Simulation summary

r²SCAN+rVV10 gives P42/nmc tetragonal Hf₀.₇₅Zr₀.₂₅O₂, Mg on 6.25% of cation sites, compensating O vacancies on 3.12% of O sites (fully relaxed Hf₂₃Zr₇Mg₂O₆₂ supercell, one special quasi-random structure) (remark: not checked against measurements; the tetragonal cell is distorted, and is tetragonal only on average) a calculated E_gap (counting any defect levels) of 4.69 eV.
LDA gives a bilayer of GaSe-type GaInS2 (S-Ga-In-S from the bottom) on ZrS2 in AbC AccA stacking (sites lettered from the bottom, anions in capitals, strained to a common lattice) (remark: not checked against measurements) a calculated E_gap of 0.74 eV.
r²SCAN+rVV10 gives anatase-phase TiO₂ with 1 Sc substituted for Ti and 1 Li inserted interstitially in a cell of 16 formula units (most stable arrangement identified, unstressed, Pmm2 (No. 25)) (remark: not checked against measurements) a calculated E_gap of 2.46 eV.
HSE06 on r²SCAN+rVV10 geometries gives layered hexagonal (held flat) ZnO with Li on 16.7% of the cation sites and Ga on 16.7% of the cation sites (stress-free, one quasi-random Zn32Li8Ga8O48 cell) (remark: this method missed its lab check) a calculated E_gap (counting any defect levels) of 2.19 eV.
r²SCAN+rVV10 predicts that rock salt AlN with Fe on 4.17% of the cation sites (stress-free, one quasi-random Al46Fe2N48 cell) (remark: the same calculation in HSE06 missed its lab check) has a calculated E_gap (counting any defect levels) of 1.45 eV.
HSE06 on r²SCAN+rVV10 geometries predicts that Li-P co-doped h-BN-like AlN (4.17% Li, 4.17% P of cation sites), constrained to be planar (fully relaxed Al₄₄Li₂P₂N₄₈ supercell, one special quasi-random structure) (remark: this method missed its lab check) has a calculated E_gap (counting any defect levels) of 3.75 eV.
r²SCAN predicts that tetragonal (P42/nmc) Hf0.75Zr0.25O2 with Sr on 3.12% of the cation sites and compensating vacancies on 1.56% of the O sites (stress-free, one quasi-random Hf23Zr8SrO63 cell) (remark: not checked against measurements; the tetragonal cell is distorted, and is tetragonal only on average) has a calculated E_gap (counting any defect levels) of 4.48 eV.
HSE06 on r²SCAN+rVV10 geometries predicts that Pca2₁ HfO₂ with an uncompensated oxygen-vacancy concentration of 3.12% of the O sublattice ((111) film at 0% biaxial strain, Hf32O62 cell, lowest unconstrained path found for polarization reversal in 32 formula units) has a calculated E_gap (at the transition state) of 2.19 eV.
HSE06 on r²SCAN+rVV10 geometries predicts that polar Pca2₁ ZrO₂ with cation-site fractions of 3.12% Si and 3.12% Ce (zero pressure, single Zr₃₀SiCeO₆₄ SQS realization, uniform (no nucleation or domain walls) switching via Pbcm with through-plane O displacement past the cations) has a calculated E_gap (at the transition state) of 3.85 eV.
HSE06 on r²SCAN+rVV10 geometries gives Hf₀.₇₅Zr₀.₂₅O₂:Al (Pca2₁, 12.5% cation-site substitution, 3.12% of O sites vacant for charge balance) (fully relaxed Hf₂₁Zr₇Al₄O₆₂ supercell, one special quasi-random structure) (remark: not checked against measurements) a calculated E_gap (counting any defect levels) of 5.46 eV.
LDA predicts that P42/nmc tetragonal ZrO₂, Pr on 18.8% of cation sites, compensating O vacancies on 4.69% of O sites (fully relaxed Zr₂₆Pr₆O₆₁ supercell, one special quasi-random structure) (remark: not checked against measurements; the tetragonal cell is distorted, and is tetragonal only on average; nearer to cubic than to tetragonal; 4f levels left out) has a calculated E_gap (counting any defect levels) of 3.57 eV.
HSE06 on r²SCAN+rVV10 geometries gives polar Pca2₁ ZrO₂ with cation-site fractions of 3.12% Ga and 3.12% V (stress-free, one SQS (Zr₃₀GaVO₆₄), homogeneous switching, polar layers become spacers and spacers become polar) a calculated E_gap (at the transition state) of 3.58 eV.
DD-PBE0 on r²SCAN+rVV10 geometries predicts that BaTiO₃ (perovskite, 8 f.u. cell, 6 Sr in place of Ba, 6 Zr in place of Ti) (one SQS cell, zero stress, Cc symmetry) (remark: not checked against measurements) has a calculated E_gap of 4.79 eV.
HSE06 on r²SCAN+rVV10 geometries gives polar orthorhombic (Pca21) HfO2 with Ca on 6.25% of the cation sites and Ta on 12.5% of the cation sites (stress-free, one quasi-random Hf26Ta4Ca2O64 cell, uniform polarization reversal through the tetragonal structure) a calculated E_gap (at the transition state) of 5.27 eV.
HSE06 on r²SCAN+rVV10 geometries predicts that monoclinic (P21/c) Hf₀.₅Zr₀.₅O₂ with Al on 6.25% and Gd on 6.25% of cation sites and compensating vacancies on 3.12% of O sites (fully relaxed Hf₁₄Zr₁₄Al₂Gd₂O₆₂ supercell, one special quasi-random structure) (remark: not checked against measurements; a more distorted form of the stress-free monoclinic phase is lower; 4f levels left out) has a calculated E_gap (counting any defect levels) of 5.37 eV.
r²SCAN+rVV10 predicts that polar orthorhombic (Pca21) ZrO2 with Tb on 18.8% of the cation sites and compensating vacancies on 4.69% of the O sites (stress-free, one quasi-random Zr26Tb6O61 cell) (remark: not checked against measurements; the polar phase is strongly distorted; a more distorted form of the stress-free polar phase is lower; 4f levels left out) has a calculated E_gap (counting any defect levels) of 3.90 eV.